DFT results

[DD-PBE0 on HSE06 geometries] wurtzite AlN (space group P63mc), Au on Al's site, charge 0, spin 1, about C1 symmetry, nucleus: Al with 4 N at 1.86 to 1.89 Å, 3.25 Å from the atom with the most spin (remark: the isotropic part lacks core polarization): isotropic hyperfine parameter a for ²⁷Al = -7.92 MHz, axial part b of the aluminum-27 hyperfine interaction (A∥ = A_iso + 2b) = 0.26 MHz
[PBEsol on HSE06 geometries] alpha-alumina (space group No. 167), substitutional hafnium impurity at the aluminum site paired with a substitutional nitrogen impurity at the oxygen site, charge -1, spin 1/2, about C1 symmetry, nucleus: Al with 6 O at 1.81 to 1.99 Å, 3.58 Å from the atom with the most spin (remark: the isotropic part lacks core polarization): isotropic hyperfine parameter a for ²⁷Al = 41.7 MHz, axial part b of the aluminum-27 hyperfine interaction (A∥ = A_iso + 2b) = 0.68 MHz